cluster of 4 Co atoms on a MoSe₂ monolayer, most stable cluster geometry obtained, surface reaction not included
functional: r2SCAN+rVV10
remark: this method missed its lab check; rests on an intact structure that is metastable against reacting with the surface
binding energy per atom against isolated adatoms (positive if bound): 0.64 eV
energy to detach one atom as an isolated adatom: 1.26 eV
binding energy per atom against free atoms (positive if bound): 2.64 eV
energy to split into adsorbed clusters of 2 and 2 atoms: 1.26 eV

Ta5/MoS₂ monolayer, freestanding, with 1 in 16 top S atoms vacant, most stable cluster geometry obtained, surface reaction not included
functional: rev-vdW-DF2
remark: the same calculation in r2SCAN+rVV10 missed its lab check; each separated part has a vacancy of its own; rests on an intact structure that is metastable against reacting with the surface
binding energy per atom against isolated adatoms (positive if bound): -0.15 eV
energy to detach one atom as an isolated adatom: 0.00 eV
energy to split into adsorbed clusters of 3 and 2 atoms: 1.09 eV

Ni_6 cluster on the clean Ti-terminated TiN(111) surface, most stable cluster geometry obtained, surface reaction not included
functional: RPBE
remark: the same calculation in r2SCAN+rVV10 missed its lab check; the program warned about an electronic state; the slab's magnetism may be an artefact
binding energy per atom against isolated adatoms (positive if bound): 0.27 eV
energy to detach one atom as an isolated adatom: 0.53 eV

Al5 supported on 4H-SiC(0001) with one H bonded to every surface Si atom, most stable cluster geometry obtained, surface reaction not included
functional: r2SCAN+rVV10
remark: this method missed its lab check; a larger cell may hold a lower, longer shape; rests on an intact structure that is metastable against reacting with the surface
binding energy per atom against isolated adatoms (positive if bound): 1.65 eV
energy to detach one atom as an isolated adatom: 2.44 eV
energy per atom relative to the bulk metal: 1.79 eV
binding energy per atom against free atoms (positive if bound): 1.95 eV
energy to split into adsorbed clusters of 3 and 2 atoms: 3.11 eV

a 6-atom Rh cluster on monolayer 1T-SnS2, lowest form found, unreacted with the surface
functional: HSE06+D3(BJ)//r2SCAN+rVV10
remark: the same calculation in r2SCAN+rVV10 missed its lab check; a larger cell may hold a lower, longer shape; rests on an intact structure that is metastable against reacting with the surface
binding energy per atom against isolated adatoms (positive if bound): -0.39 eV
binding energy per atom against free atoms (positive if bound): 3.86 eV
energy to split into adsorbed clusters of 4 and 2 atoms: 1.28 eV

Ni_3 cluster adsorbed on Ti(0001), most stable cluster geometry obtained, surface reaction not included
functional: RPBE
remark: the same calculation in r2SCAN+rVV10 missed its lab check; the slab's magnetism may be an artefact
binding energy per atom against isolated adatoms (positive if bound): 0.12 eV
energy to detach one atom as an isolated adatom: 0.22 eV
energy per atom relative to the bulk metal: -0.37 eV
binding energy per atom against free atoms (positive if bound): 4.50 eV

a 4-atom Ta cluster on W(110), lowest form found, unreacted with the surface
functional: r2SCAN+rVV10
remark: this method missed its lab check
binding energy per atom against isolated adatoms (positive if bound): 0.53 eV
energy to detach one atom as an isolated adatom: 0.85 eV
energy per atom relative to the bulk metal: 0.39 eV
binding energy per atom against free atoms (positive if bound): 7.92 eV
energy to split into adsorbed clusters of 2 and 2 atoms: 1.26 eV

2-atom W cluster on F-covered Si(100)-(2×1), each dimer atom bearing one F, putative ground state, reactive adsorption included
functional: rev-vdW-DF2
remark: the same calculation in r2SCAN+rVV10 missed its lab check; an atom lies within the surface; it reacts with the surface, and a lower structure may well be missing
binding energy per atom against isolated adatoms (positive if bound): 1.11 eV
energy per atom relative to the bulk metal: 2.66 eV
binding energy per atom against free atoms (positive if bound): 6.07 eV

Au_6 cluster adsorbed on Al(111), most stable cluster geometry obtained, surface reaction not included
functional: r2SCAN+rVV10
remark: this method missed its lab check; a larger cell may hold a lower, longer shape
binding energy per atom against isolated adatoms (positive if bound): 0.19 eV
energy to detach one atom as an isolated adatom: 0.28 eV
energy per atom relative to the bulk metal: -0.07 eV
binding energy per atom against free atoms (positive if bound): 3.89 eV
energy to split into adsorbed clusters of 4 and 2 atoms: 0.35 eV
energy to split into adsorbed clusters of 3 and 3 atoms: 0.32 eV

a 2-atom Ru cluster on bare TaC(100), lowest form found, unreacted with the surface
functional: RPBE
remark: the same calculation in r2SCAN+rVV10 missed its lab check
binding energy per atom against isolated adatoms (positive if bound): 0.40 eV
energy to detach one atom as an isolated adatom: 0.80 eV
energy per atom relative to the bulk metal: 1.35 eV
binding energy per atom against free atoms (positive if bound): 4.62 eV

2-atom Ir cluster on the bare MgO(100) surface, most stable cluster geometry obtained, surface reaction not included
functional: r2SCAN+rVV10
remark: this method missed its lab check
binding energy per atom against isolated adatoms (positive if bound): 1.24 eV
energy to detach one atom as an isolated adatom: 2.49 eV
energy per atom relative to the bulk metal: 4.25 eV
binding energy per atom against free atoms (positive if bound): 3.33 eV

a 2-atom W cluster on Ag(111), lowest form found, unreacted with the surface
functional: RPBE
remark: the same calculation in r2SCAN+rVV10 missed its lab check
binding energy per atom against isolated adatoms (positive if bound): 1.75 eV
energy to detach one atom as an isolated adatom: 3.50 eV
energy per atom relative to the bulk metal: 4.05 eV
binding energy per atom against free atoms (positive if bound): 3.60 eV

Ti_2 cluster adsorbed on Mo(110), most stable cluster geometry obtained, surface reaction not included
functional: r2SCAN+rVV10
remark: this method missed its lab check
binding energy per atom against isolated adatoms (positive if bound): 0.07 eV
energy to detach one atom as an isolated adatom: 0.13 eV
energy per atom relative to the bulk metal: -0.03 eV
binding energy per atom against free atoms (positive if bound): 4.91 eV

Ni_2/β-Mo₂N(001) (bare surface), most stable cluster geometry obtained, surface reaction not included
functional: r2SCAN+rVV10
remark: this method missed its lab check; the slab's magnetism may be an artefact
binding energy per atom against isolated adatoms (positive if bound): -0.08 eV
energy to detach one atom as an isolated adatom: -0.16 eV
energy per atom relative to the bulk metal: 0.87 eV
binding energy per atom against free atoms (positive if bound): 3.97 eV

Cu2 cluster on a (101)-oriented α-cristobalite SiO₂ substrate with NH₂ at an areal density of 4.9 nm⁻², most stable cluster geometry obtained, surface reaction not included
functional: GGA-PBEsol
remark: the same calculation in r2SCAN+rVV10 missed its lab check; may include a change of the surface itself; the surface is metastable, as it has a lower form
binding energy per atom against isolated adatoms (positive if bound): 0.97 eV
energy to detach one atom as an isolated adatom: 1.93 eV
energy per atom relative to the bulk metal: 2.05 eV
binding energy per atom against free atoms (positive if bound): 2.02 eV

a 2-atom Rh cluster on bare α-MoO3(010), lowest form found, unreacted with the surface
functional: GGA-PBEsol
remark: the same calculation in r2SCAN+rVV10 missed its lab check
binding energy per atom against isolated adatoms (positive if bound): 0.33 eV
energy to detach one atom as an isolated adatom: 0.66 eV
energy per atom relative to the bulk metal: 2.12 eV
binding energy per atom against free atoms (positive if bound): 4.56 eV